{"formula": "unsupported 6-cation-layer ZrO2 (-111) slab cleaved from the monoclinic P21/c phase", "case": "unpassivated, 1 Ce on Zr sites per 44 Å² surface cell, dopants in the subsurface cation layer", "xc": "PBEsol on r²SCAN+rVV10 geometries", "remark": "the same calculation in r2SCAN+rVV10 missed its lab check", "segregation energy from the film's middle (negative if favorable) [eV per Ce]": -0.035}